Relaxed structures from a DFT study of an O vacancy near the interface of Al2O3 on In-terminated InAs(001)

They can include metastable forms and reference structures, such as a clean host or a free molecule. Learned potentials proposed many of the starting structures, and made any amorphous part.

A periodic cell (Al124As80H4In96O207, charge +2), relaxed in HSE06:
511
Lattice="12.2171 12.2171 0 -12.2171 12.2171 0 -0.1269 -0.2775 28.9809" pbc="T T T"
In 3.267 5.482 0.024
In 3.267 17.744 0.012
In 2.662 12.306 0.306
In -9.537 12.417 0.311
In 6.297 8.738 0.413
In -0.111 20.901 0.394
In -5.906 8.796 0.509
In -3.298 6.145 0.578
In -0.285 8.959 0.596
In -2.906 11.76 0.638
In -6.096 15.239 0.623
In -3.286 18.35 0.563
In 6.059 15.27 0.659
In 8.685 12.52 0.753
As 1.415 16.416 1.448
As 1.387 4.215 1.455
As 4.473 7.332 1.641
As 4.464 19.562 1.646
As 1.377 22.755 1.648
As 1.445 10.542 1.814
As 4.376 13.652 1.846
As 7.42 10.606 1.921
As -1.472 13.527 1.905
As -7.839 13.709 1.864
As 10.695 13.689 1.906
As -4.787 10.611 1.993
As -1.65 7.394 2.147
As -4.676 16.804 2.124
As 7.522 16.801 2.137
As -1.632 19.682 2.064
In 3.019 8.955 3.225
In 0.093 18.025 3.212
In 2.971 21.202 3.17
In 2.838 3.008 3.342
In 0.066 5.808 3.258
In -3.061 15.13 3.347
In 2.865 15.213 3.329
In 9.064 9.137 3.437
In 5.893 12.129 3.44
In -6.32 12.159 3.421
In -0.055 24.255 3.352
In -3.059 3.023 3.466
In 5.908 6.056 3.491
In -3.196 9.045 3.469
In 0.022 12.047 3.467
In 5.891 18.278 3.504
As 1.505 7.439 4.797
As -7.796 10.506 4.829
As -1.514 16.653 4.841
As 1.493 19.671 4.771
As 4.399 4.456 4.923
As 7.524 7.578 4.911
As 4.451 10.489 4.877
As -1.599 10.554 4.927
As -10.789 13.606 4.876
As -4.665 13.633 4.857
As 1.486 13.636 4.936
As 7.551 13.633 4.862
As 4.4 16.664 4.929
As -1.588 22.811 4.935
As -1.491 4.468 4.951
As -4.727 7.541 4.974
In -3.116 18.191 6.326
In -3.126 5.989 6.4
In -0.057 8.954 6.361
In -9.259 12.071 6.384
In -3.157 12.09 6.414
In 2.985 12.065 6.423
In 9.051 12.113 6.441
In -6.207 15.147 6.388
In -0.081 15.126 6.44
In 6.009 15.147 6.404
In -0.053 21.172 6.356
In -0.077 2.871 6.47
In 2.947 6 6.48
In -6.232 9.079 6.454
In 6.029 9.068 6.469
In 2.942 18.223 6.462
As -1.599 7.48 7.939
As 1.438 10.526 7.894
As -7.713 13.588 7.911
As -1.637 13.617 7.935
As 4.522 13.586 7.941
As -4.655 16.682 7.878
As 7.56 16.668 7.912
As -1.614 19.685 7.902
As 1.433 22.752 7.887
As 1.428 4.433 7.976
As 4.531 7.504 7.968
As -4.681 10.586 7.965
As 7.546 10.59 7.991
As 10.577 13.612 7.979
As 1.428 16.656 7.962
As 4.518 19.722 7.962
In -9.201 9.086 9.427
In 3.017 9.08 9.439
In -0.101 12.055 9.414
In -3.168 15.153 9.445
In -0.098 24.259 9.435
In -0.137 5.92 9.505
In -3.139 9.015 9.451
In -6.189 12.117 9.509
In 6.033 12.12 9.545
In -9.236 15.115 9.454
In 2.976 15.115 9.454
In 9.056 15.166 9.489
In -0.146 18.131 9.475
In -6.167 18.158 9.48
In 6.05 18.172 9.483
In -3.133 21.217 9.451
As 1.491 19.688 10.819
As 1.489 7.49 10.862
As 1.418 1.376 10.962
As -4.634 7.477 11.006
As -1.598 10.543 10.956
As -7.731 10.606 11.019
As 4.474 10.606 11.042
As 1.408 13.592 10.958
As -4.662 13.666 11.025
As -7.695 16.6 10.993
As -1.651 16.594 11.049
As 4.532 16.597 10.981
As -4.64 19.683 11.003
As -1.605 22.749 10.966
As -1.65 4.401 11.093
As 7.556 13.675 11.058
In 0.038 21.206 12.342
In 2.949 5.959 12.41
In 0.032 9.026 12.385
In 2.953 18.171 12.376
In -6.193 9.014 12.491
In 6.01 8.997 12.49
In -3.105 12.094 12.476
In 9.116 12.104 12.491
In -9.251 12.174 12.543
In -0.107 2.813 12.571
In -3.118 6.009 12.628
In 2.929 12.167 12.56
In -0.126 15.022 12.565
In -6.203 15.124 12.624
In 6.026 15.161 12.648
In -3.12 18.179 12.584
As -1.373 7.508 13.925
As 4.375 7.513 13.938
As -4.713 10.647 13.937
As 7.519 10.613 13.927
As 1.433 16.654 13.943
As -1.36 19.663 13.857
As 4.362 19.737 13.893
As 1.435 22.765 13.948
As 1.428 4.442 13.985
As 1.388 10.602 14.033
As -4.748 4.556 14.215
As -1.542 13.423 14.193
As 10.692 13.432 14.194
As -7.755 13.605 14.195
As 4.426 13.646 14.176
As -4.734 16.717 14.173
In -2.941 21.324 15.108
In -2.96 9.192 15.18
In -3.437 14.772 15.372
In 8.827 14.834 15.365
In 3.169 3.265 15.517
In -9.285 9.141 15.543
In 3.139 15.516 15.533
In 0.015 18.149 15.537
In 0.009 5.951 15.574
In 5.752 5.962 15.587
In 2.936 9.165 15.556
In 5.889 11.922 15.577
In 5.679 18.238 15.614
H -3.919 19.906 15.621
H -3.889 7.718 15.7
In -6.331 11.882 15.696
In -0.172 23.835 15.708
In -0.182 11.727 15.86
O 7.262 13.549 15.912
O -5.013 13.537 16.016
O -7.483 10.094 16.113
O 4.72 10.106 16.178
O -1.165 22.067 16.222
O -1.177 9.923 16.321
O 4.028 4.985 16.47
O 3.966 17.24 16.494
O -1.293 5.152 16.839
O 6.445 7.508 16.842
O -1.219 17.25 16.804
O -5.819 7.561 16.863
O 1.426 6.713 17.018
O 1.383 18.967 16.977
O 3.787 19.924 17.137
O 3.818 7.669 17.206
Al 5.219 8.708 17.162
Al -7.039 8.768 17.195
O -3.901 9.819 17.249
O -11.047 12.292 17.224
O 2.371 2.627 17.34
O 8.56 9.705 17.301
O 1.395 12.25 17.287
O 2.327 14.847 17.344
O -3.218 14.834 17.413
O 8.936 14.861 17.431
Al 3.072 6.066 17.547
Al 8.021 7.972 17.547
Al -4.245 8.075 17.536
O 1.803 9.6 17.536
O 1.747 21.854 17.483
Al 3.017 18.345 17.578
O -2.411 19.828 17.564
O -2.453 7.728 17.668
Al 7.262 13.596 17.674
O -4.013 17.481 17.743
Al -2.363 18.075 17.743
Al -2.405 5.957 17.83
O 5.924 12.371 17.754
Al -4.974 13.543 17.78
O -0.747 13.714 17.753
Al -1.57 21.406 17.812
Al 0.913 1.684 17.929
O -0.773 1.776 17.862
O -4.042 5.327 17.886
Al -1.444 9.177 17.894
O -6.249 12.297 17.917
Al 0.946 13.825 17.966
Al 1.283 20.313 18.132
Al 1.367 8.051 18.186
Al -10.376 11.151 18.393
O 8.599 12.655 18.421
O 5.921 9.603 18.467
Al -3.537 10.923 18.541
Al 8.753 10.945 18.518
Al 1.945 11.079 18.48
O -3.584 12.642 18.459
Al -3.963 15.951 18.547
Al -3.999 3.753 18.587
O -6.536 9.63 18.601
O 6.688 15.027 18.622
Al -2.231 13.888 18.703
Al 9.95 13.932 18.742
O -5.478 14.999 18.72
O -1.783 10.639 18.839
O 10.508 10.721 18.755
Al 5.245 11.181 18.788
O 2.625 4.899 18.947
O -0.263 20.702 18.915
Al 2.928 3.153 18.962
O -0.189 8.452 18.965
Al -7.138 11.238 18.979
O -8.815 11.47 18.958
Al 2.86 15.392 18.952
O 2.562 17.125 18.952
O 3.547 11.153 19.206
O 7.587 7.646 19.277
O -4.693 7.753 19.251
O 5.456 17.422 19.289
O 2.393 19.606 19.314
O 2.399 7.386 19.428
O -6.695 17.349 19.424
O -2.23 18.022 19.5
O 1.589 2.137 19.582
O -2.199 5.852 19.576
O 1.55 14.366 19.611
Al -5.835 6.527 19.803
O -3.006 15.19 19.844
O -3.08 2.97 19.909
Al 6.352 6.52 19.904
O 8.155 10.156 19.908
O -11.431 11.544 19.896
O 0.807 11.55 19.867
Al 5.705 15.818 19.857
O -4.178 10.204 19.963
O 4.196 14.876 20.009
Al -6.41 15.762 20.032
Al 6.66 9.157 20.119
O -7.99 14.874 20.087
Al -5.65 9.155 20.168
Al -1.012 11.486 20.18
Al 11.202 11.504 20.165
O 5.271 7.897 20.302
O -1.586 13.13 20.32
O 10.553 13.119 20.349
Al 1.968 5.738 20.428
O 0.226 6.179 20.432
O -6.95 7.823 20.363
Al 1.913 17.95 20.427
O 0.203 18.434 20.357
O -0.72 3.365 20.529
O 5.751 10.911 20.537
O -0.687 15.619 20.492
Al 3.557 20.141 20.529
Al -1.076 5.023 20.609
Al -0.534 7.853 20.641
Al 3.57 7.939 20.638
Al -1.087 17.268 20.574
Al -0.587 20.08 20.574
O -6.675 10.808 20.75
Al -3.161 18.811 20.825
Al -3.121 6.577 20.937
Al 0.815 2.785 21.009
O -2.303 8.123 21.033
O -2.325 20.348 20.965
Al 0.819 15.053 21.069
O -4.767 6.073 21.176
Al 4.088 10.891 21.234
O -4.767 18.284 21.231
O -9.238 9.414 21.271
O 3.014 9.469 21.317
Al -2.177 2.34 21.416
Al -3.3 9.722 21.44
Al 8.945 9.717 21.422
Al -10.689 12.158 21.426
Al 1.483 12.233 21.416
Al -2.131 14.595 21.36
O 6.537 15.861 21.387
O 1.716 4.21 21.534
O 3.161 6.48 21.532
O -1.626 10.518 21.548
O 3.228 12.457 21.474
O 3.086 18.748 21.496
O -1.592 22.714 21.521
O -8.938 12.33 21.647
Al 4.255 13.946 21.62
O -5.525 15.796 21.57
O 1.693 16.49 21.584
O -6.324 13.316 21.685
Al -8.008 13.904 21.658
O 5.946 13.35 21.79
O -4.866 8.786 21.928
O 7.355 8.808 21.868
Al -8.136 10.686 21.883
O -2.107 17.746 21.907
O -2.132 5.431 21.976
O 0.356 8.316 22.03
O 0.273 20.513 22.009
O 0.812 1.404 22.092
O 0.779 13.663 22.128
Al -5.639 11.745 22.24
O 8.264 11.143 22.313
O -3.97 11.156 22.342
Al 6.535 11.713 22.291
O -3.461 13.881 22.344
O 0.815 10.973 22.394
O 8.67 13.816 22.438
Al 7.094 14.645 22.53
Al 1.663 21.564 22.547
O 0.837 23.151 22.476
Al -5.252 5.151 22.605
Al 1.733 9.415 22.647
Al -5.152 14.396 22.612
Al -5.122 17.355 22.698
O 5.02 10.94 22.814
O -8.43 14.973 22.945
O 3.684 14.96 22.878
O -1.261 15.21 22.947
O -1.277 2.962 22.974
Al 4.058 6.407 23.021
O 5.231 17.314 23.014
O -6.906 17.383 23.035
Al 4.023 18.587 22.951
Al -0.778 10.772 23.106
Al -0.805 22.979 23.103
O -7.386 7.855 23.229
O 4.871 7.887 23.245
O -6.883 10.919 23.154
Al 1.599 4.489 23.321
Al 6.577 8.186 23.344
O -4.195 3.966 23.361
O 0.245 5.572 23.443
Al -5.676 8.124 23.359
Al -3.254 12.4 23.434
O 10.848 12.438 23.431
Al 1.558 16.793 23.401
O 0.177 17.827 23.45
Al 8.966 12.345 23.451
O -1.387 12.433 23.511
O -3.774 16.535 23.536
Al -0.17 1.668 23.633
Al -1.49 4.988 23.6
O -9.241 10.396 23.628
Al -1.742 17.152 23.594
Al -0.18 13.922 23.672
Al 0.142 7.456 23.829
O 1.896 8.111 23.838
O -5.07 12.787 23.788
Al 0.007 19.644 23.775
O -4.955 6.551 23.87
O 2.659 10.405 23.9
Al 4.726 15.845 23.907
Al -7.432 15.968 23.943
O -4.916 18.86 23.889
O 1.681 20.496 23.925
O 7.044 12.235 24.032
O 2.884 5.489 24.051
O 6.143 14.76 24.118
O 2.882 17.832 24.087
O 1.064 3.084 24.247
O -0.605 9.407 24.206
O -5.904 15.047 24.186
O -1.621 6.755 24.261
Al 4.134 11.18 24.28
O 1.06 15.349 24.299
O -1.673 18.958 24.312
O -0.793 21.671 24.284
Al -7.97 11.319 24.428
O 6.66 9.215 24.839
O -3.302 11.308 24.933
O -5.646 9.033 24.957
O 9.099 11.397 24.993
O -7.737 12.904 25.041
Al 8.262 15.786 25.037
O 4.47 12.704 25.075
Al -3.86 15.815 25.129
Al 2.606 21.453 25.107
O -2.261 4.226 25.189
Al 2.59 9.092 25.199
O 0.538 0.878 25.268
Al 7.475 10.705 25.347
O 0.589 13.085 25.261
Al 6.357 13.348 25.306
Al -5.742 13.494 25.323
O -2.131 16.35 25.342
Al -4.743 10.44 25.525
O 4.472 16.574 25.519
O 4.517 4.542 25.591
Al -4.834 18.558 25.636
Al 3.345 5.91 25.745
Al -5.022 6.309 25.655
O 0.501 7.578 25.734
O 4.311 10.062 25.679
Al 3.682 18.224 25.737
O 3.601 7.678 25.848
O -8.014 10.178 25.77
O 8.112 14.182 25.802
O 0.255 19.787 25.823
O 3.445 20.058 25.839
Al 1.275 2.432 25.864
O -4.047 14.208 25.903
Al 1.309 14.628 25.881
Al -1.918 6.867 25.959
Al -0.243 9.252 25.956
Al -0.266 21.543 25.979
Al -7.095 8.458 26.073
Al 5.256 8.452 26.056
O -4.95 16.822 26.148
O 7.175 16.762 26.089
Al -1.574 19.08 26.054
O 1.386 22.413 26.074
O -6.665 6.721 26.191
O 1.414 10.081 26.237
O -5.779 11.711 26.208
O -3.346 19.209 26.332
O -3.62 7.053 26.39
O -0.867 10.901 26.445
O 6.508 11.754 26.428
O 6.05 6.984 26.486
Al -2.543 11.184 26.534
Al 0.661 11.746 26.458
Al -11.594 11.813 26.497
Al 9.669 11.189 26.621
Al 4.055 13.459 26.62
Al -8.128 13.586 26.62
Al -1.385 4.037 26.735
O 5.596 14.327 26.726
O -6.594 14.447 26.706
O -9.489 14.546 26.716
O 2.751 14.478 26.737
Al 5.605 16.098 26.74
O -0.86 23.108 26.679
O -1.571 8.37 26.848
Al -6.536 16.237 26.783
O -0.887 5.707 26.93
O 8.458 9.925 26.858
O -3.804 9.958 26.929
Al -1.288 16.198 26.861
O 0.12 3.155 26.951
O 0.202 15.3 27.045
O 2.464 17.815 26.988
O -0.69 17.851 27.048
O 2.234 5.606 27.079
Al 5.101 10.918 27.055
Al -7.1 10.951 27.11
Al 0.915 18.684 27.108
Al 0.693 6.567 27.168
O -1.505 20.636 27.302
Al -3.336 20.571 27.435
Al 8.661 14.022 27.483
Al -3.511 14.006 27.622
O -6.701 9.33 27.659
O 5.481 9.351 27.687
O 3.977 12.053 27.735
O -8.172 12.162 27.743
O -2.772 12.408 27.723
O -2.233 2.908 27.781
Al -3.136 8.566 27.75
O 9.38 12.434 27.77
O -2.151 15.094 27.933
O 0.918 12.548 28.041
O -11.285 12.66 28.037
H -3.068 5.067 28.101
H -2.983 17.34 28.072
O -7.206 16.493 28.399
O 5.022 16.458 28.37
O 0.839 7.423 28.63
O 1.181 19.448 28.617
In -0.292 2.154 28.797
O -4.703 13.905 28.842
O 7.536 13.901 28.844
In -0.258 14.25 28.833
O -4.246 7.707 28.869
O -4.152 19.998 28.871
O -2.182 9.666 28.96

A periodic cell (Al124As80H4In96O207), relaxed in HSE06:
511
Lattice="12.2171 12.2171 0 -12.2171 12.2171 0 -0.1269 -0.2775 28.9809" pbc="T T T"
In 3.31 5.441 0.015
In 3.299 17.692 0.028
In -9.523 12.4 0.32
In 2.646 12.357 0.34
In -0.508 21.453 0.312
In -5.881 8.743 0.46
In 6.264 8.814 0.546
In -0.265 8.969 0.486
In 6.138 15.12 0.491
In -3.328 18.45 0.505
In -3.241 6.144 0.566
In -2.917 11.781 0.649
In 8.978 12.119 0.616
In -6.055 15.268 0.676
As 1.406 4.182 1.435
As 1.383 16.468 1.453
As 4.446 19.577 1.627
As 4.45 7.321 1.669
As 1.368 22.811 1.711
As 1.43 10.552 1.792
As 4.371 13.708 1.842
As -1.472 13.565 1.889
As 10.718 13.587 1.903
As -7.808 13.708 1.861
As -4.79 10.585 1.977
As 7.388 10.642 2.02
As 7.519 16.746 2.007
As -1.641 19.775 1.978
As -1.578 7.41 2.109
As -4.653 16.868 2.141
In 0.101 5.787 3.229
In 2.999 8.962 3.219
In 0.024 18.131 3.17
In 2.948 21.22 3.153
In 2.861 3.01 3.33
In -3.063 15.165 3.342
In 2.854 15.26 3.323
In -3.161 9.042 3.422
In 9.034 9.087 3.444
In -6.304 12.149 3.411
In 0.014 12.067 3.444
In 9.154 15.195 3.355
In 5.918 18.243 3.416
In 0.007 24.292 3.425
In 5.903 6.066 3.519
In 5.862 12.181 3.459
As 1.499 7.436 4.801
As -7.791 10.502 4.823
As -1.511 16.689 4.832
As 1.478 19.693 4.769
As -1.508 4.439 4.881
As 4.4 4.455 4.94
As -4.712 7.52 4.912
As 4.427 10.506 4.877
As -1.593 10.562 4.915
As 10.614 10.593 4.921
As -10.749 13.646 4.927
As -4.656 13.639 4.85
As 1.482 13.654 4.921
As 7.553 13.659 4.856
As 4.415 16.689 4.911
As 7.504 7.577 4.962
In -3.118 5.97 6.346
In -3.121 18.191 6.341
In -0.061 8.955 6.352
In -6.216 9.058 6.411
In -9.237 12.067 6.393
In -3.153 12.094 6.404
In 2.967 12.075 6.42
In 9.05 12.114 6.418
In -6.2 15.147 6.389
In -0.085 15.149 6.421
In 6.009 15.16 6.394
In 2.939 18.24 6.438
In -0.072 21.195 6.351
In -0.091 2.897 6.458
In 2.947 6.007 6.483
In 6.007 9.092 6.477
As -1.609 7.466 7.915
As 1.429 10.528 7.898
As -4.683 10.576 7.946
As -7.703 13.59 7.922
As -1.632 13.626 7.929
As 4.516 13.596 7.931
As -4.657 16.681 7.896
As 7.562 16.681 7.899
As -1.616 19.694 7.91
As 4.522 19.727 7.949
As 1.43 22.759 7.888
As 1.421 4.439 7.976
As 4.525 7.512 7.978
As 7.542 10.606 7.989
As 10.571 13.62 7.964
As 1.431 16.669 7.953
In -3.146 9.002 9.431
In -9.204 9.087 9.418
In 3.014 9.087 9.445
In -0.107 12.057 9.413
In 2.971 15.121 9.444
In -3.141 21.227 9.448
In -0.104 24.273 9.426
In -0.145 5.917 9.495
In -6.185 12.108 9.504
In 6.029 12.129 9.537
In -9.243 15.113 9.45
In -3.166 15.15 9.45
In 9.048 15.166 9.473
In -0.146 18.139 9.473
In -6.168 18.169 9.489
In 6.044 18.17 9.474
As 1.487 19.696 10.824
As 1.494 7.47 10.852
As -1.607 10.531 10.945
As 1.408 1.381 10.97
As -4.641 7.472 11.001
As 10.603 10.549 10.962
As -7.742 10.611 11.018
As 4.483 10.61 11.043
As 1.411 13.592 10.957
As -4.668 13.663 11.027
As -7.697 16.594 10.992
As 4.528 16.592 10.982
As -4.645 19.7 11.015
As -1.658 4.396 11.084
As 7.548 13.685 11.052
As -1.651 16.599 11.054
In 0.028 21.223 12.339
In 2.954 5.95 12.416
In 0.018 8.99 12.357
In 2.945 18.165 12.373
In -6.205 9.011 12.477
In 6.025 9.025 12.52
In -3.118 12.082 12.465
In 9.105 12.115 12.492
In -0.12 2.816 12.58
In -3.134 5.987 12.62
In -9.262 12.178 12.554
In 2.951 12.178 12.559
In -0.124 15.021 12.561
In -6.21 15.123 12.633
In -3.126 18.188 12.588
In 6.011 15.145 12.657
As -1.389 7.485 13.911
As 4.394 7.5 13.936
As -4.728 10.639 13.928
As -1.372 19.683 13.858
As 4.352 19.739 13.883
As 1.425 4.438 13.993
As 1.425 10.544 13.969
As 7.504 10.67 13.961
As 1.438 16.641 13.95
As 1.416 22.776 13.965
As -1.56 13.419 14.172
As 10.66 13.451 14.207
As -7.763 13.608 14.21
As 4.444 13.619 14.216
As -4.747 16.73 14.183
As 7.451 16.761 14.221
In -2.966 21.34 15.101
In -3.005 9.149 15.163
In -3.444 14.779 15.365
In 8.774 14.815 15.406
In 3.17 3.279 15.54
In -9.292 9.138 15.541
In 3.154 15.506 15.544
In 0.002 18.146 15.516
In -0.011 5.939 15.576
In 5.753 5.986 15.635
In 2.95 9.135 15.552
In 5.664 18.241 15.608
H -4.018 19.981 15.591
H -3.918 7.684 15.682
In -0.201 11.641 15.708
In -6.333 11.869 15.701
In 5.873 11.904 15.715
In -0.2 23.864 15.719
O -5.016 13.523 15.993
O 7.212 13.553 16.014
O -7.483 10.08 16.108
O 4.76 10.064 16.123
O -1.221 22.11 16.233
O -1.222 9.887 16.269
O 4.02 5.006 16.497
O 3.968 17.239 16.5
O -1.308 17.259 16.713
O -1.277 5.165 16.889
O -5.823 7.547 16.867
O 6.426 7.516 16.935
O 1.419 6.711 16.992
O 1.365 18.942 16.971
O 3.78 19.909 17.111
O 3.805 7.696 17.193
Al 5.206 8.743 17.217
Al -7.047 8.752 17.194
O -11.057 12.287 17.233
O 1.174 12.272 17.207
O -3.91 9.798 17.259
O 2.369 14.816 17.35
O 2.384 2.613 17.359
O 8.525 9.73 17.391
O -3.295 14.839 17.408
O 1.722 9.603 17.466
O 8.94 14.877 17.455
O -2.453 19.843 17.507
O 1.745 21.837 17.483
Al 3.054 6.09 17.577
Al 7.997 8.015 17.605
Al -4.267 8.058 17.576
Al 3.002 18.334 17.588
O -2.48 7.719 17.667
Al -2.406 18.09 17.699
O -0.752 1.813 17.841
Al -4.957 13.549 17.762
Al 7.266 13.57 17.781
O -0.771 13.965 17.785
O -4.059 17.499 17.76
Al -1.621 21.426 17.816
O -4.036 5.323 17.919
Al -2.406 5.957 17.869
Al -1.478 9.179 17.86
O -6.212 12.271 17.914
O 6.004 12.295 17.91
Al 0.911 13.876 17.932
Al 0.927 1.679 17.958
Al 1.332 8.056 18.148
Al 1.263 20.295 18.122
Al -10.367 11.14 18.386
Al 1.851 11.126 18.364
O -3.568 12.649 18.448
Al -3.547 10.928 18.534
O 8.656 12.682 18.473
Al -4.012 15.963 18.55
Al -3.993 3.753 18.626
O -6.534 9.608 18.597
O 5.838 9.633 18.552
Al 8.709 10.97 18.61
Al -2.245 13.94 18.704
O -5.507 14.986 18.715
O 6.725 14.994 18.744
O -1.783 10.648 18.804
O 10.47 10.7 18.812
Al 9.992 13.966 18.756
O -0.225 8.428 18.928
O 3.439 11.411 18.852
O -8.795 11.482 18.904
O -0.293 20.684 18.875
Al 2.935 3.146 18.975
O 2.624 4.889 18.962
Al -7.124 11.223 18.975
Al 5.117 11.206 18.957
Al 2.907 15.344 18.975
O 2.585 17.085 18.951
O -4.706 7.719 19.284
O 7.629 7.672 19.34
O 2.402 19.567 19.277
O 2.398 7.367 19.361
O -6.684 17.341 19.414
O 5.51 17.349 19.412
O -2.222 18.079 19.449
O 1.601 2.143 19.618
O -2.192 5.889 19.621
O 1.565 14.337 19.597
O -3.033 15.223 19.842
O -2.997 3.025 19.916
Al -5.824 6.492 19.891
Al 6.368 6.516 19.886
O -11.414 11.542 19.887
O 0.792 11.538 19.856
O -4.175 10.189 19.957
O 8.052 10.267 20.03
Al -6.416 15.754 20.034
Al 5.758 15.757 20.018
Al -1.019 11.505 20.149
O 4.216 14.839 20.078
O -7.981 14.859 20.082
Al -5.654 9.134 20.176
Al 6.576 9.205 20.221
Al 11.217 11.512 20.173
O 5.275 7.851 20.304
O -1.603 13.144 20.299
O 10.63 13.147 20.34
O 0.199 18.415 20.314
Al 1.964 5.716 20.442
O 0.231 6.155 20.412
O -6.957 7.8 20.361
Al 1.905 17.921 20.409
O -0.703 15.624 20.457
Al -1.117 17.273 20.533
Al -0.603 20.063 20.541
Al 3.551 20.112 20.517
O -0.658 3.366 20.58
Al -1.075 5.005 20.621
Al -0.577 7.808 20.587
Al 3.57 7.932 20.559
O -6.668 10.778 20.745
O 5.51 10.762 20.702
Al -3.195 18.873 20.757
O -2.332 20.396 20.947
Al -3.118 6.551 21.022
Al 0.793 15.022 21.03
Al 0.875 2.802 21.082
O -2.317 8.111 21.061
O -9.236 9.407 21.207
O 3.006 9.448 21.237
O -4.769 18.281 21.218
O -4.759 6.047 21.271
Al -2.137 14.605 21.344
Al -2.116 2.348 21.436
Al -3.294 9.708 21.436
Al -10.662 12.159 21.418
Al 1.551 12.196 21.385
O 3.145 6.513 21.51
Al 8.933 9.747 21.49
O -1.612 10.521 21.51
O 10.613 10.549 21.538
O 3.068 18.726 21.49
O 1.773 4.234 21.594
O -8.909 12.301 21.612
O 3.309 12.337 21.58
O -6.288 13.287 21.646
Al -7.977 13.859 21.631
O -5.521 15.783 21.562
O 6.582 15.801 21.559
O 1.658 16.466 21.557
Al 4.269 13.888 21.677
O 5.967 13.341 21.816
O -2.149 17.773 21.845
O -4.861 8.774 21.93
O 7.356 8.806 21.933
Al -8.128 10.64 21.9
Al 4.124 10.711 21.876
O 0.296 20.509 21.932
O -2.097 5.407 22.014
O 0.327 8.304 21.957
O 0.859 1.398 22.134
O 0.81 13.629 22.096
Al -5.619 11.718 22.223
O -3.944 11.142 22.342
O -3.454 13.875 22.331
O 0.849 10.966 22.423
O 8.796 13.812 22.41
Al 1.686 9.389 22.482
O 8.318 11.112 22.523
Al 6.7 11.852 22.451
Al 1.665 21.541 22.487
O 0.862 23.15 22.454
Al -5.142 14.373 22.589
Al -5.252 5.091 22.707
Al 7.162 14.561 22.747
Al -5.12 17.356 22.676
O -8.37 14.923 22.921
O 3.696 14.925 22.921
O -1.254 15.191 22.897
O -1.185 2.98 23.032
Al 4.092 6.42 22.97
O -6.906 17.368 23.002
Al 3.976 18.616 22.978
Al -0.784 10.779 23.071
O -6.852 10.912 23.148
O 5.378 10.961 23.15
O 5.195 17.351 23.054
Al -0.774 22.986 23.096
O -7.377 7.867 23.185
O 4.853 7.939 23.183
Al 1.437 16.803 23.333
Al 1.677 4.58 23.396
O 0.296 5.627 23.446
Al -5.665 8.097 23.368
Al 6.559 8.192 23.396
Al -3.24 12.401 23.427
O 0.075 17.85 23.395
O -4.133 3.944 23.486
O -1.374 12.433 23.483
O -3.761 16.56 23.507
Al -1.429 4.973 23.643
O -9.188 10.361 23.56
O 3.014 10.461 23.596
Al 9.031 12.365 23.634
O 10.893 12.416 23.576
Al -0.174 13.928 23.632
Al -1.826 17.218 23.557
Al -0.091 1.676 23.689
Al 0.119 7.496 23.804
O 1.821 8.288 23.807
O -5.06 12.774 23.772
Al -0.018 19.672 23.779
O 1.794 20.416 23.807
O -4.943 6.543 23.946
Al -7.395 15.928 23.915
O -4.987 18.84 23.913
O 7.248 12.781 23.956
Al 4.659 15.906 23.953
O 2.775 17.775 24.047
O 2.965 5.623 24.097
O -0.699 21.582 24.14
O -0.691 9.417 24.175
O -5.844 15.039 24.174
O 1.163 3.158 24.301
O -1.593 6.752 24.273
O 6.086 14.926 24.285
O 1.025 15.372 24.264
O -1.799 18.973 24.264
Al -7.951 11.276 24.421
Al 4.29 11.318 24.436
O -5.606 9.033 24.939
O -3.282 11.338 24.94
O 6.581 9.074 25.016
O -7.769 12.861 25.043
Al 2.682 21.358 25.029
Al 2.633 9.245 25.063
Al -3.899 15.828 25.102
O 0.699 0.901 25.238
Al -3.873 3.646 25.172
O 9.026 11.258 25.19
O 4.559 12.851 25.167
O 0.563 13.157 25.249
O -2.168 4.251 25.278
Al -5.704 13.462 25.323
O -2.173 16.383 25.323
Al 6.455 13.478 25.413
Al -4.713 10.434 25.506
O 4.501 4.388 25.552
O 4.411 16.733 25.595
O 0.461 7.614 25.69
O -7.976 10.103 25.739
Al 3.31 18.157 25.732
Al -5.032 18.553 25.665
O 0.344 19.762 25.662
Al 3.688 6.036 25.785
Al -4.87 6.402 25.757
O 3.473 7.859 25.808
O 4.226 10.185 25.771
Al 7.605 10.356 25.785
O 3.57 19.935 25.759
Al 1.365 2.46 25.899
Al -0.219 9.323 25.9
O -4.031 14.218 25.896
O 8.142 14.274 25.941
Al 1.281 14.701 25.864
Al -0.227 21.488 25.862
O 1.481 22.363 25.942
Al -1.692 6.919 26
O 1.427 10.235 26.007
Al -1.906 19.12 25.981
Al -7.004 8.408 26.135
Al 5.132 8.48 26.098
O -5.006 16.812 26.139
O -4.974 4.63 26.177
O 5.554 6.74 26.248
O -5.768 11.695 26.183
O -3.409 7.092 26.432
O 6.523 11.685 26.377
Al -11.468 11.766 26.401
Al 0.65 11.834 26.429
O -3.638 19.295 26.417
O -6.335 6.867 26.534
O -0.849 10.949 26.451
Al -2.534 11.197 26.547
O -0.732 23.104 26.482
Al -8.118 13.547 26.627
Al 4.092 13.577 26.703
O -6.562 14.365 26.702
O 2.746 14.554 26.694
Al -1.295 4.078 26.83
O -9.439 14.551 26.817
Al -6.56 16.138 26.767
Al -1.325 16.283 26.842
Al 5.631 16.273 26.763
O -1.672 20.714 26.775
O -1.45 8.441 26.923
O -3.771 9.945 26.906
Al 9.813 10.999 26.858
O 5.633 14.45 26.877
O 0.158 3.1 26.984
O -0.682 5.722 26.956
O 0.201 15.429 27.023
O -0.905 17.991 27.05
O 2.454 5.709 27.067
Al 0.893 6.636 27.113
Al -7.102 10.939 27.079
Al 5.109 10.955 27.131
O 2.221 17.94 27.114
Al 0.67 18.882 27.162
Al -3.393 20.868 27.499
Al -3.497 14.031 27.618
Al 8.768 14.017 27.578
Al -3.087 8.555 27.73
O 5.463 9.332 27.706
O -6.697 9.369 27.693
O -8.174 12.124 27.736
O -2.782 12.423 27.728
O 9.618 12.505 27.702
O 4.032 12.145 27.8
O -2.179 2.972 27.89
O -2.132 15.12 27.909
O -11.235 12.578 27.988
O 0.942 12.619 28.014
H -2.879 5.168 28.071
H -3.161 17.256 28.085
O -7.175 16.455 28.39
O 5.004 16.501 28.405
O 0.766 20.015 28.427
O 0.987 7.551 28.55
O 9.812 10.032 28.565
In -0.311 2.009 28.758
O 7.939 7.816 28.839
In -0.255 14.334 28.815
O -4.183 7.713 28.885
O 7.637 13.695 28.883
O -4.672 13.951 28.854
O -2.18 9.702 28.969
